First-principles data

Within GGA-PBE, CdZnSeS in I2₁2₁2₁, #24 is found to have a lattice constant a of 5.786 Å, a lattice constant b of 5.795 Å, a lattice constant c of 11.74 Å, a density of 4.875 g/cm³ and a mean distance to the nearest neighbour of 2.456 Å.
Within GGA-PBE, Ba₂ZrTiO₆ in P4/mmm, #123 is found to have a lattice constant a of 5.821 Å, a lattice constant c of 4.150 Å, a density of 6.021 g/cm³, a mean distance to the nearest neighbour of 2.204 Å, a shortest distance from Zr to its first shell of neighbours of 2.075 Å and a longest distance from Zr to its first shell of neighbours of 2.117 Å.
Within r²SCAN, CdHg₃Zn₂O₆ in P3m1, #156 (at 12 gigapascals) is found to have a lattice constant a of 3.232 Å, a lattice constant c of 18.23 Å, a density of 9.469 g/cm³, a mean distance to the nearest neighbour of 2.004 Å, a shortest distance from Hg to its first shell of neighbours of 2.096 Å and a longest distance from Hg to its first shell of neighbours of 2.238 Å.
Within GGA-PBE, ordered Hf₀.₇₅Ti₀.₂₅N in R-3m, #166 (under biaxial strain of +0.8% in the (10-10) plane) is found to have a lattice constant a of 3.162 Å, a lattice constant c of 31.13 Å, a density of 11.74 g/cm³, a mean distance to the nearest neighbour of 2.229 Å, a shortest distance from Hf to its first shell of neighbours of 2.228 Å and a longest distance from Hf to its first shell of neighbours of 2.273 Å.
Within GGA-PBE, WO₂S in P4/mmm, #123 is found to have a lattice constant a of 3.818 Å, a lattice constant c of 4.768 Å, a density of 5.923 g/cm³ and a mean distance to the nearest neighbour of 2.028 Å.
Hf₂Ti₂AlN₃ in P-3m1, #164 was studied in GGA-PBEsol, where its lattice constant a equals 3.073 Å, its lattice constant c equals 23.99 Å, its density equals 8.830 g/cm³, its mean distance to the nearest neighbour equals 2.238 Å, its shortest distance from Ti to its first shell of neighbours equals 2.080 Å and its longest distance from Ti to its first shell of neighbours equals 2.153 Å.
Within GGA-PBE, W₅Mo in Cmmm, #65 (-2% uniaxial strain parallel to [100]) is found to have a lattice constant a of 3.116 Å, a lattice constant b of 4.536 Å, a lattice constant c of 13.54 Å, a density of 17.62 g/cm³, a mean distance to the nearest neighbour of 2.740 Å and a shortest distance from Mo to its first shell of neighbours of 2.734 Å.
Within DFT-LDA, Sn2GeSiO8 in Cmm2 is found to have a lattice constant a of 6.350 Å, a lattice constant b of 6.366 Å, a lattice constant c of 5.997 Å, a density of 6.386 g/cm³ and a mean distance to the nearest neighbour of 1.861 Å.